DFT results

Q: What does r2SCAN give for cleavage through a sheet of S on Ir sites in the (111) plane of Ir [Fm-3m] (3.91 S per nm² or 1 per 4 primitive cells of the plane, neutral cell, cut between atomic planes 2.22 Å apart) (remark: not checked against measurements)?
A: The change in the rigid work of separation per S atom (from the pure crystal's) is -1.65 eV, the peak traction (in rigid separation) is 32.8 GPa and the relative change in the peak traction (from the pure crystal's) is -22.7 %.